## Cd₃HgSe₂Te₂ (Cm), sulfur atom occupying a tellurium lattice site (next to 2 Cd and 2 Hg), 1 out of 8
MACE-MPA-0 (machine-learned potential) results
energy of substitution: -0.04 eV

## CoSi4 (I4/mmm), Ni substituting for Co, 1 in 5
N12 results
energy of substitution: 0.91 eV

## BeZn₄Te₅ (R3m), gallium atom occupying a zinc lattice site (site 3 of 4), 1 out of 16
r2SCAN+D3(BJ) results
energy of substitution: 1.43 eV

## CaLa₂HfO₆ (R3), antimony atom occupying a hafnium lattice site, 1 out of 4
HSE06 hybrid DFT results
energy of substitution: 7.89 eV

## Pd9In2Sb (P4/mmm), Cd substituting for In, 1 in 8
PET-OMat-S (machine-learned potential) results
energy of substitution: 0.76 eV

## Hf₂Ge (I4/mcm), nickel atom occupying a germanium lattice site, 1 out of 8
DFT (PBEsol) results
energy of substitution: 1.54 eV

## HfZrTa2Ge2 (I4mm), W substituting for Ta, 1 in 10
r2SCAN meta-GGA results
energy of substitution: 0.35 eV

## Fe₇Co₂ (P3̄m1), aluminum atom occupying an iron lattice site (next to 4 Co and 4 Fe), 1 out of 28
DFT (PBEsol) results
remark: doubtful
energy of substitution: -1.06 eV

## La₆SnBi (P4/mmm), indium atom occupying a tin lattice site, 1 out of 4
BEEF-vdW results
remark: doubtful: it includes the strain energy of another functional's geometry
energy of substitution: 0.77 eV

## D022 NbPd₃, rhenium atom occupying a niobium lattice site, 1 out of 9
HSE06 hybrid DFT results
energy of substitution: 2.86 eV

## BaSrMgIn (F4̄3m), silver atom occupying a magnesium lattice site, 1 out of 8
PET-OMat-S (machine-learned potential) results
energy of substitution: -0.31 eV

## kesterite Cu₂ZnGeS₄, indium atom occupying a copper lattice site (site 1 of 2), 1 out of 8
MACE-MPA-0 (machine-learned potential) results
energy of substitution: 1.00 eV

## Cu₂ZnSnS₄ (I4̄), zirconium atom occupying a copper lattice site (site 1 of 2), 1 out of 8
DFT (PBEsol) results
energy of substitution: -0.16 eV

## RbTlCdSe₂ (C2/m), arsenic atom occupying a selenium lattice site (3-fold site), 1 out of 12
PET-OMat-S (machine-learned potential) results
energy of substitution: 1.97 eV

## InSbO₃ (R3m), germanium atom occupying an antimony lattice site, 1 out of 7
DFT (PBEsol) results
energy of substitution: 1.15 eV

## Na5NpO6 (C2/m), Mg substituting for Na (site 3 of 3), 1 in 15
r2SCAN meta-GGA results
remark: doubtful: the cell isn't fully relaxed
energy of substitution: -2.49 eV

## RuSi₄P₄ (P1), tin atom occupying a phosphorus lattice site (site 4 of 4), 1 out of 24
HSE06 hybrid DFT results
remark: doubtful: it includes the strain energy of another functional's geometry
energy of substitution: 3.39 eV

## Ba4GeP (Fddd), Si substituting for Ge, 1 in 4
DFT (PBEsol) results
energy of substitution: 0.49 eV

## 4H-NbSe2 (P-6m2), Te substituting for Se (site 3 of 4), 1 in 24
vdW-DF2 results
remark: doubtful: it includes the strain energy of another functional's geometry
energy of substitution: 0.83 eV

## Ti₂V₂GeSi (P4mm), hafnium atom occupying a vanadium lattice site, 1 out of 8
HSE06 hybrid DFT results
energy of substitution: 1.21 eV

## BaFeNiP₂ (Imm2), potassium atom occupying a barium lattice site, 1 out of 6
r2SCAN meta-GGA results
energy of substitution: 1.46 eV

## Co₂AlSi₂ (P3̄m1), indium atom occupying a cobalt lattice site, 1 out of 12
SevenNet-0 (machine-learned potential) results
energy of substitution: 3.18 eV

## TaMo₃Ge₇Si (Pm), tungsten atom occupying a molybdenum lattice site (next to 9 Ge), 1 out of 6
HSE06 hybrid DFT results
energy of substitution: 0.62 eV

## SrAu₂Cu (R3̄m), silver atom occupying a copper lattice site, 1 out of 8
r2SCAN meta-GGA results
energy of substitution: -0.01 eV